Simulation summary

SiHCl2 adsorbed on Si-terminated C54-TiSi2(111) precovered with 3.9 (Cp) per nm² (1.82 nm² cell) was studied in rev-vdW-DF2 (remark: this method missed its lab check on clean surfaces; the layer has a lower arrangement that the search missed), where its formation energy (against HCl(g), SiH4(g) and H2(g)) equals -1.43 eV.

An Ir substitutional on Si in β-trisilicon tetranitride [No. 176] (charge -2, spin 1/2, about C1 symmetry, nucleus: N with 3 Si at 1.73 to 1.78 Å, 3.09 Å from the atom with the most spin) was studied in hybrid DFT (HSE06) (remark: the ground state is unsure), where its principal ¹⁴N hyperfine value (smallest in size) equals 11.9 MHz, its principal ¹⁴N hyperfine value (middle in size) equals 12.0 MHz, its principal ¹⁴N hyperfine value (largest in size) equals 18.7 MHz and its core-polarization part of the isotropic ¹⁴N hyperfine coupling equals -1.88 MHz.

the reaction Ru(CH2CHCHCH2)(CO)3(g) + 0.6136 chd(g) → Ru(s) + 21/22 C6H6(g) + 19/22 CH2CHCHCH2(g) + 3/2 CO2(g) (chd: 1,3-cyclohexadiene) was studied in r2SCAN+rVV10//rev-vdW-DF2 (remark: this method missed its lab check, putting depositions too far uphill), where its electronic reaction energy equals -1.03 eV, its reaction free energy with each gas at 1 bar (200 °C) equals -2.01 eV, its reaction free energy with each gas at 1 bar (300 °C) equals -2.20 eV and its reaction free energy with each gas at 1 bar (400 °C) equals -2.40 eV.

Within optB88-vdW on rev-vdW-DF2 geometries, an ordered monolayer of the thiol C6H5F9S (R-SH → RS* + ½ H2, R = 1H,1H,2H,2H-perfluorohexyl) on unmodified rhodium (111) (2.3 molecules per nm², 1 per cell) (remark: this kind of calculation missed its lab check; such changes were mostly too negative; noisy by about 0.05 eV) is found to have a change in work function on coating of -0.05 eV.

Within rev-vdW-DF2, the conversion of adsorbed Al(CH3)3 and adsorbed NiCl2 into adsorbed Al(CH3)3Cl and adsorbed NiCl on Al-terminated Ni2Al3(10-11) (remark: this method puts whole depositions too far uphill) is found to have a reaction energy (each species adsorbed separately) of 0.07 eV.

A Ga substitutional on Zr in baddeleyite (zirconium(IV) oxide) (charge +1, spin 1, about C1 symmetry, nucleus: O with 1 Ga at 1.89 Å and 2 Zr at 2.14 to 2.15 Å, 2.62 Å from the atom with the most spin) was studied in hybrid DFT (HSE06) (remark: a lower, rearranged state exists), where its isotropic ¹⁷O hyperfine coupling a equals -6.75 MHz, its axial ¹⁷O hyperfine coupling b (A∥ = a + 2b) equals 3.45 MHz, its quadrupole coupling eQVzz/h of ¹⁷O equals -3.55 MHz, its field-gradient asymmetry η equals 0.50, its net spin on the atom (in its Voronoi cell) equals 0.073 electrons and its net s spin on the atom (in its PAW sphere) equals 0.002 electrons.

S on N's site next to interstitial H in wurtzite GaN [P63mc] (net spin 1 μB at charge +1 and 0 μB at charge 0, in a metastable form at charge +1) was studied in hybrid DFT (HSE06) (remark: one charge is never the lowest (negative U); the pair isn't bound at some charges; such energies were too low in their lab check), where its vertical emission energy if radiative (electron capture at charge +1) equals 0.84 eV, its vertical photoionization energy (electron release from charge 0) equals 2.72 eV, its vertical emission energy if radiative (hole capture at charge 0) equals 0.50 eV and its vertical photoionization energy (hole release from charge +1) equals 2.37 eV.

Within DFT (r2SCAN), H at the Σ27 (115)[1-10] symmetric tilt grain boundary in fcc Cu (one solute atom per 1.00 nm²) (remark: not checked against measurements) is found to have a free-surface segregation energy from an interstitial site in bulk Cu (negative if bound) (solute at its most stable site on either fracture surface) of -0.79 eV.

Within DFT (r2SCAN), H interstitial in 5:1:3 (In:Ga:Zn) amorphous In-Ga-Zn oxide (168-atom sample no. 2, Fermi level at the conduction band minimum, against ½H2) (remark: a learned potential made the glass; the activation energy is too high, to judge by measurements) is found to have a lowest formation energy plus long-range migration barrier (charge +1) of -0.23 eV.

Interstitial P in indium monophosphide (net spin 0 μB at charge +3 and 1 μB at charge +2) was studied in HSE06 + one-dimensional multiphonon theory (remark: one charge is never the lowest (negative U); one vibration describes it poorly; such values missed their lab check badly, and real capture can be far faster), where its direct multiphonon capture cross-section at 300 K (hole capture at charge +2) equals 9.9e-18 cm², its direct multiphonon capture cross-section at 150 K (hole capture at charge +2) equals 2e-19 cm², its direct multiphonon capture cross-section at 450 K (hole capture at charge +2) equals 4.1e-17 cm², its direct multiphonon capture coefficient at 300 K (hole capture at charge +2) equals 1.4e-10 cm³/s and its activation energy of the capture cross-section near 300 K (hole capture at charge +2) equals 0.11 eV.

The reaction O-H* + InEt2(hmds) → O-InEt2* + SiMe3(NHSiMe3) (first ligand exchange; hmds = bis(trimethylsilyl)amido) on hydroxylated bixbyite In2O3(111) with 3.4×10¹⁴ cm⁻² bridging OH groups (1.78 nm² cell) was studied in transition-state theory on r2SCAN+rVV10 (remark: this method missed its lab check on barriers; the products lie above the transition state), where its log10 of the rate constant of crossing the barrier in s⁻¹ (from the adsorbed state, 100 °C) equals 11.4, its log10 of the rate constant of crossing the barrier in s⁻¹ (from the adsorbed state, 200 °C) equals 11.7, its log10 of the rate constant of crossing the barrier in s⁻¹ (from the adsorbed state, 300 °C) equals 12.0 and its log10 of the rate constant of crossing the barrier in s⁻¹ (from the adsorbed state, 400 °C) equals 12.2.

Within DFT (r2SCAN), La on Hf's site in HfSiO4 [I41/amd] (net spin 2 μB at charge +1 and 1 μB at charge 0) (remark: less sure for a partly filled level; one charge would lose its carrier to a band; depends on the cell's size; such barriers missed their lab check, and real ones can be far lower) is found to have a classical capture barrier from the configuration-coordinate curves (hole capture at charge 0) of 0.15 eV and a Marcus capture barrier (hole capture at charge 0) of 0.15 eV.

Within DFT (r2SCAN), an O atom (bonded to 4 Zn; 3.63 Å from the defect) at interstitial H (charge -1; as a hydroxyl; nearest metals Ga at 2.4 Å, Ga at 2.6 Å, Zn at 2.6 Å, Zn at 2.8 Å and Zn at 3.0 Å) in amorphous ternary oxide containing gallium and zinc in a mole ratio of 1 to 2 (remark: not checked against measurements; a learned potential made the glass; metals trap two of the electrons, and in HSE06 such forms are almost never as stable as charge +1; without the cell's charged background, about 0.2 eV higher per unit of positive charge; with the core hole its sign may differ) is found to have an initial-state O 1s binding-energy shift (relative to its element's mean in the defect-free film) of 0.17 eV and an initial-state O 1s binding-energy shift (relative to the same atom without the defect) of 0.18 eV.

a free-standing Hf0.5Zr0.5O2 slab (parent phase: polar orthorhombic Pca21, orientation: (101), cation layers: 6) (polar axis c, Hf and Zr in alternate planes, 1×2 cell, with 1 × (O²⁻ added on the positive face and O²⁻ taken off on the negative face) per 74 Å² cell) was studied in r2SCAN+rVV10 (remark: not checked against measurements), where its change from the bulk in the spacing between cation layers 1 and 2 (counted from the polarization's positive face) equals -12.1 %, its change from the bulk in the spacing between cation layers 2 and 3 (counted from the polarization's positive face) equals 5.0 %, its change from the bulk in the spacing between cation layers 3 and 4 (counted from the polarization's positive face) equals -2.8 %, its change from the bulk in the spacing between cation layers 4 and 5 (counted from the polarization's positive face) equals 1.6 % and its change from the bulk in the spacing between cation layers 5 and 6 (counted from the polarization's positive face) equals -6.7 %.

F diffusion toward the bulk at the Si-terminated TaSi2(10-12) surface (the most weakly bound atom of an adsorbed layer of 9.8 F atoms/nm² (10 per cell), with the others left on the surface, from its most stable site up to 2.15 Å deep to that 2.15 to 4.3 Å deep) was studied in rev-vdW-DF2 (remark: not checked against measurements; the layer reconstructs the surface, and other reconstructions may be lower; metastable, as a structure with a displaced host atom lies over 1 eV lower; the saddle leads to a state with a displaced host atom; not the effective barrier, as the route passes a lower minimum that would trap the atom), where its energy of the saddle point relative to the starting site (without zero-point energy) equals 1.06 eV.

Within DD-r2SCAN, a P substitutional on O in zinc monoxide (net spin 0 μB at charge +3 and 1 μB at charge +2, in a metastable form at charge +3) (remark: the same atoms are lower as another defect; a lower electronic state was found; it has rearranged away from the named sites; one charge is never the lowest (negative U); one vibration describes it poorly; such values missed their lab check) is found to have a Huang Rhys factor (charge +3, from the geometry of charge +2) of 58, an effective phonon energy (charge +3, along the +3/+2 configuration coordinate) of 43 meV and an effective phonon energy (charge +2, along the +3/+2 configuration coordinate) of 27 meV.